Calculations on rhombohedral scandium indium sulfide (ScIn3S6) (R-3) (+1% (10-10) biaxial strain) with DFT-PBEsol yield a conduction-band effective mass of 0.14 m0. Calculations on montroydite (mercury(II) oxide) with rev-vdW-DF2 yield a conduction-band effective mass of 1.10 m0. Calculations on ZrTiFe2Ir2Al2 (P-4m2) with DFT (r2SCAN) (remark: doubtful) yield a conduction-band effective mass of 0.38 m0. With DFT (LDA), we obtain for monoclinic C14H8N2 (P2_1) (at p = 3 GPa) (remark: doubtful: this method may have relaxed the cell to another structure than the given one) a conduction-band effective mass of 2.07 m0. Calculations on brannerite-type zinc metavanadate (-1% [001] uniaxial strain) with hybrid DFT (HSE06) yield a conduction-band effective mass of 1.53 m0. With MS-B86bl, we obtain for hexagonal Kr (krypton) (P6_3/mmc) (at p = 4 GPa) a conduction-band effective mass of 0.40 m0. Experiment gives Kr (solid, Fm-3m) at ambient pressure an electron mass of 0.5 m_e (from Wannier series of methyl iodide impurity, impurity absorption spectra). With DFT (r2SCAN), we obtain for tetragonal beryllium copper gallium telluride (Be2CuGaTe4) (I-42m) a conduction-band effective mass of 0.34 m0. Calculations on monoclinic silver cadmium aluminum telluride (AgCdAlTe3) (Cm) (under biaxial strain of +1.6% in the (001) plane, other dimensions fixed) with hybrid DFT (HSE06) yield a conduction-band effective mass of 0.13 m0. With hybrid DFT (HSE06), we obtain for CsMnBr3 (P63/mmc) (-1% biaxial strain in the (0001) plane) (remark: not the ground state) a conduction-band effective mass of 1.07 m0. Calculations on C4H4O2 (P-1) (at 2 GPa) with rVV10 (remark: doubtful) yield a conduction-band effective mass of 2.82 m0. Calculations on monoclinic C8H18N2Te4 (C2/m) with r2SCAN+D3(BJ) yield a conduction-band effective mass of 1.23 m0. With DFT (r2SCAN), we obtain for tetragonal C8H32N4O16P4 (I-4) (at p = 2 GPa) a conduction-band effective mass of 1.12 m0. Calculations on monoclinic Pb3Be3S2Se4 (Cm) (+1.5% [010] uniaxial strain) with DFT (r2SCAN) (remark: doubtful) yield a conduction-band effective mass of 0.98 m0. With DFT (r2SCAN), we obtain for monoclinic yttrium indium aluminum nitride (YIn2AlN4) (C2/m) a conduction-band effective mass of 0.16 m0. Calculations on cubic ordered Ge0.5Si2.5N4 (F-43m) with DFT-PBEsol yield a conduction-band effective mass of 0.41 m0. With DFT-PBEsol, we obtain for BaIn2O4 (P21/m) (+0.8% biaxial strain in the (100) plane) a conduction-band effective mass of 0.32 m0. Calculations on orthorhombic tin monoselenide (Pnma) with LDA (VWN) yield a conduction-band effective mass of 0.20 m0. With DFT (r2SCAN), we obtain for orthorhombic Ca8Bi3PO2 (Amm2) a conduction-band effective mass of 0.26 m0. Calculations on tetragonal copper molybdenum selenide (Cu2MoSe4) (I-42m) with TASK (remark: doubtful) yield a conduction-band effective mass of 1.48 m0. Calculations on tetragonal NaBaAgHfS4 (I-4) with DFT-PBEsol yield a conduction-band effective mass of 1.03 m0. Calculations on monoclinic C6H4N2Se (P2_1/c) (at p = 6 GPa) with r2SCAN+rVV10 (remark: doubtful: the result may have an error that comes from the set-up or the analysis) yield a conduction-band effective mass of 2.79 m0. With optB88-vdW, we obtain for tetragonal magnesium lead mercury telluride (MgPbHg2Te4) (I-42m) a conduction-band effective mass of 0.26 m0. Calculations on tetragonal LiBSe2 (I-42d) (-0.5% [001] uniaxial strain) with DFT (LDA) yield a conduction-band effective mass of 0.39 m0. Calculations on rhombohedral Rb2InAsBr6 (R-3) with hybrid DFT (HSE06) yield a conduction-band effective mass of 0.20 m0. Calculations on triclinic C5H9NO6S (P-1) (+3% [001] uniaxial strain) with rVV10 (remark: doubtful) yield a conduction-band effective mass of 4.37 m0. With TASK, we obtain for trigonal yttrium lutetium aluminum oxide (YLuAl2O6) (P-3m1) (-1% [1-100] uniaxial strain) a conduction-band effective mass of 0.44 m0. Calculations on monoclinic C4H4N6Te5 (P2_1/c) with r2SCAN+D3(BJ) yield a conduction-band effective mass of 1.93 m0. Calculations on monoclinic zinc niobium vanadium oxide (ZnNbVO6) (Cm) (-2% [100] uniaxial strain) with DFT (r2SCAN) (remark: doubtful) yield a conduction-band effective mass of 2.51 m0. Calculations on PbPtO3 (Cmcm) with DFT (r2SCAN) yield a conduction-band effective mass of 0.97 m0. Calculations on SbInF6 (R-3) with GAM (remark: doubtful: it relaxed to a cell whose proportions differ from the given one's by over 8%) yield a conduction-band effective mass of 0.64 m0. Calculations on monoclinic BaHfSb2O8 (C2/m) with DFT-PBEsol yield a conduction-band effective mass of 0.45 m0. With r2SCAN+rVV10, we obtain for orthorhombic C2Cl4N3P (Cmcm) (-3% [001] uniaxial strain) (remark: doubtful) a conduction-band effective mass of 3.27 m0.